DFT-PBEsol gives the barium gallium indium sulfide BaGaInS$_4$ [P4/nbm, No. 125] an elastic constant C13 of 15.65 GPa, an elastic constant C33 of 99.90 GPa, an elastic constant C44 of 14.95 GPa, a Poisson's ratio (Hill average) of 0.266, a longitudinal speed of sound in a polycrystal of 3.692 km/s and a transverse speed of sound in a polycrystal of 2.086 km/s.

DFT-PBEsol predicts that Ca2PbSe3 [P-3m1] has an elastic constant C13 of 38.05 GPa, an elastic constant C33 of 85.57 GPa, an elastic constant C44 of 43.30 GPa, a Poisson's ratio (Hill average) of 0.249, a longitudinal speed of sound in a polycrystal of 4.154 km/s and a transverse speed of sound in a polycrystal of 2.402 km/s.

DFT (LDA) gives cesium bromodichloride (CsBrCl$_2$) [R$\bar{3}$m, No. 166] an elastic constant C13 of 4.63 GPa, an elastic constant C33 of 60.33 GPa, an elastic constant C44 of 5.95 GPa, a Poisson's ratio (Hill average) of 0.292, a longitudinal speed of sound in a polycrystal of 2.817 km/s and a transverse speed of sound in a polycrystal of 1.526 km/s.

HISS gives Ag$_4$IClBr$_2$ [I$\bar{4}$, No. 82] an elastic constant C13 of 27.22 GPa, an elastic constant C33 of 31.27 GPa, an elastic constant C44 of 6.84 GPa, a Poisson's ratio (Hill average) of 0.427, a longitudinal speed of sound in a polycrystal of 2.633 km/s and a transverse speed of sound in a polycrystal of 0.939 km/s.

DFT-PBEsol predicts that the potassium beryllium antimonide KBeSb [P6$_3$/mmc, No. 194] has an elastic constant C13 of 8.18 GPa, an elastic constant C33 of 46.38 GPa, an elastic constant C44 of 15.41 GPa, a Poisson's ratio (Hill average) of 0.203, a longitudinal speed of sound in a polycrystal of 4.394 km/s and a transverse speed of sound in a polycrystal of 2.683 km/s.

DFT-PBEsol gives lithium niobate-type magnesium titanium trioxide an elastic constant C13 of 99.36 GPa, an elastic constant C33 of 266.7 GPa, an elastic constant C44 of 74.62 GPa, a Poisson's ratio (Hill average) of 0.289, a longitudinal speed of sound in a polycrystal of 8.528 km/s and a transverse speed of sound in a polycrystal of 4.649 km/s. Measurements on MgTiO3 (ilmenite structure, R-3) find a longitudinal speed of sound of 8.38 km/s (polycrystal) and a transverse speed of sound of 4.49 km/s (polycrystal).

DFT-PBEsol gives the cesium potassium iodide CsK$_2$I$_3$ [P$\bar{3}$m1, No. 164] an elastic constant C13 of 9.43 GPa, an elastic constant C33 of 15.76 GPa, an elastic constant C44 of 9.28 GPa, a Poisson's ratio (Hill average) of 0.293, a longitudinal speed of sound in a polycrystal of 2.309 km/s and a transverse speed of sound in a polycrystal of 1.249 km/s.

DFT (LDA) gives the scandium indium lead chloride ScInPbCl$_6$ [P312, No. 149] (remark: doubtful: it relaxed to a cell whose proportions differ from the given one's by over 8%) an elastic constant C13 of 16.88 GPa, an elastic constant C33 of 22.23 GPa, an elastic constant C44 of 8.07 GPa, a Poisson's ratio (Hill average) of 0.398, a longitudinal speed of sound in a polycrystal of 2.858 km/s and a transverse speed of sound in a polycrystal of 1.175 km/s.

DFT-PBEsol gives MgZn$_5$S$_3$Se$_3$ [P3m1, No. 156] an elastic constant C13 of 41.03 GPa, an elastic constant C33 of 124.9 GPa, an elastic constant C44 of 20.81 GPa, a Poisson's ratio (Hill average) of 0.325, a longitudinal speed of sound in a polycrystal of 4.804 km/s and a transverse speed of sound in a polycrystal of 2.444 km/s.

DFT-PBEsol predicts that intermetallic ZnZr$_2$Ti [P4/mmm, No. 123] (remark: doubtful: it relaxed to a cell whose proportions differ from the given one's by over 8%) has an elastic constant C13 of 100.8 GPa, an elastic constant C33 of 132.2 GPa, an elastic constant C44 of 66.60 GPa, a Drude plasma energy (mean over directions) of 4.211 eV, a Drude plasma energy (in the basal plane) of 4.605 eV and a Drude plasma energy (along c) of 3.284 eV.

DFT-PBEsol gives intermetallic MgScNi [I4mm, No. 107] an elastic constant C13 of 52.76 GPa, an elastic constant C33 of 74.21 GPa, an elastic constant C44 of 46.34 GPa, a Drude plasma energy (mean over directions) of 4.599 eV, a Drude plasma energy (in the basal plane) of 4.485 eV and a Drude plasma energy (along c) of 4.817 eV.

DFT-PBEsol predicts that the magnesium beryllium mercury telluride MgBeHg$_2$Te$_4$ [I$\bar{4}$2m, No. 121] has an elastic constant C13 of 36.63 GPa, an elastic constant C33 of 53.77 GPa, an elastic constant C44 of 23.66 GPa, a Poisson's ratio (Hill average) of 0.329, a longitudinal speed of sound in a polycrystal of 3.228 km/s and a transverse speed of sound in a polycrystal of 1.630 km/s.